DFT results

amorphous organosilicate dielectric (SiCOH) averaging 0.33 methyl groups per silicon atom (simulated as Si30C10O55H30), one CH4 molecule, at one cell's lowest site, centred 3.06 Å from the nearest atom of the undisturbed glass, closest contact H to H 2.83 Å; PBE0-D3(BJ) on r2SCAN+rVV10 geometries (remark: not checked against measurements; the glass is a bond-switching model); E(host + dissolved gas) − E(host) − E(free gas) -0.32 eV
amorphous phase of Nb2O5, one H2 molecule, at one cell's lowest site, centred 2.62 Å from the nearest atom of the undisturbed glass, closest contact H to O 2.45 Å; r2SCAN on r2SCAN+rVV10 geometries (remark: not checked against measurements; a learned potential made the glass); E(host + dissolved gas) − E(host) − E(free gas) -0.10 eV